Computed values

Calculations on a neutral Te antisite on the Pt site (next to 5 Se and 1 Te) in Pt3 Se5 Te1 (space group Cm) (27-atom supercell, referenced to the pure elements) with PBE+D3(BJ) yield a defect formation enthalpy ΔHf of 1.6 eV.

Calculations on the (11-20) surface of ScCuS2 (space group P3m1) (9.4 Å film) with PBE yield an average nearest-neighbour interatomic distance of 2.330 Å, a film thickness t from the outermost nuclear positions of 7.767 Å and a closest atom–atom distance of 2.229 Å.

With PBEsol, we obtain for a neutral Si antisite on the Pt site in tetragonal Pt2Si (24-atom simulation cell) an average outward breathing displacement of the defect's nearest neighbours of -0.012 Å and a largest atomic shift in the host crystal of 0.071 Å.

Calculations on a C1 Nb1 Ti1(11-20) slab (space group P3m1) (6.2 Å thick layer) with PBE yield a work function of 3.3 eV.

Calculations on ordered GaTe0.25Se0.75 (space group P2/m) with r2SCAN+D3(BJ) yield an enthalpy of formation of -0.6 eV/atom.

With PBE+D3(BJ), we obtain for a freestanding sheet of 1T-Nb2CS2 (space group P-3m1) (N = 2 layers) a work function of 5.6 eV.

With LDA, we obtain for Ga substituting for Zn (site 3 of 5) in CdZn5S3Se3 (space group P3m1) (5% Ga) (remark: doubtful: the moment doesn't fit the electron count, so bands are partly filled on this k-mesh) a total magnetization of the cell of 0.555 Bohr magnetons and a largest atomic spin magnetic moment of 0.111 Bohr magnetons.

Calculations on HfTi2N3 (space group P-3m1) with PBE yield an enthalpy of formation of -1.7 eV/atom.

Calculations on a Li1 Pt1 Sc2(110) slab (space group Fm-3m) (9.3 Å thick layer) with PBE yield an average DOS within approximately ±0.2 eV of the Fermi level of 1.044 states/eV per atom.

With PBE, we obtain for a Sr substitutional on Y in Al2 La1 O6 Y1 (space group R32) (1 out of 4) a lattice parameter a of 5.376 Å, a unit cell dimension c of 13.03 Å, an average of the 3 shortest interatomic distances from the doping site of 2.483 Å and a change in cell volume per atom of 0.746 %.

Calculations on Cu1 O2 Sn1 (space group P4mm) with PBE+D3(BJ) (remark: doubtful) yield a unit cell dimension c of 4.226 Å and a mean layer spacing of 4.226 Å.

With RPBE, we obtain for Si1 Ti1 (space group Cmmm) an average DOS within approximately ±0.4 eV of the Fermi level of 0.636 states/eV per atom.

Calculations on a freestanding sheet of Sb2 Se2 Te1 (space group R3m) (N = 2 layers) with LAK yield a calculated min. direct gap of 0.533 eV.

With r2SCAN, we obtain for a Mn3 Pt1(0001) slab (space group P6_3/mmc) (7.9 Å thick layer) (remark: doubtful) a work function of 5.3 eV.

With PBE, we obtain for the (001) surface of SrHfO3 (space group Pnma) (5.7 Å film) an IP of 5.2 eV.

Calculations on a Mg1 O3 Zn2(100) slab (space group Cmc2_1) (14.6 Å thick layer) with PBEsol yield an average nearest-neighbour interatomic distance of 1.941 Å, a film thickness t from the outermost nuclear positions of 12.97 Å and a closest atom–atom distance of 1.862 Å.